First-principles data

When La2B4O9 [P-1, #2] is calculated with DFT-r2SCAN, the Bader partial charge averaged over La sites is 2.25 e, the Bader partial charge averaged over B sites is 2.43 e and the Bader partial charge averaged over O sites is -1.58 e.

We ran r2SCAN+rVV10 on Ta3Te2 [I4/mmm, #139] and found that its Bader partial charge averaged over Ta sites is 0.47 e and its Bader partial charge averaged over Te sites is -0.70 e.

When YCuSnSe3 [P21/m, #11] is calculated with DFT-r2SCAN, the Bader partial charge averaged over Y sites is 1.94 e, the Bader partial charge averaged over Cu sites is 0.30 e, the Bader partial charge averaged over Sn sites is 0.99 e and the Bader partial charge averaged over Se sites is -1.08 e.

When BaRu2In9 [P6/mmm, #191] is calculated with DFT-r2SCAN, the Bader partial charge averaged over Ba sites is 1.30 e, the Bader partial charge averaged over Ru sites is -0.88 e and the Bader partial charge averaged over In sites is 0.05 e.